Computed values

Calculations on the band of the antisymmetric C-H stretch of CH3 bonded to N (the lower in wavenumber of 2 such; 5 modes per cell) at the reacting site after the step O-SiMe3* + ZrCp(NMe2)3 → O-Zr(C5H5)(NMe2)2* + SiMe3(NMe2) (earlier: SiMe3(NMe2) binds at O-H and loses NMe2 as HNMe2) on Q³ α-cristobalite SiO2(101) surface (4.9 SiOH nm⁻²) (computational cell 1.6 nm² in area) with rev-vdW-DF2 (remark: such values missed their lab check in r2SCAN+rVV10; the product may have lower forms) yield an intensity-weighted mean harmonic frequency of 2909 cm^-1.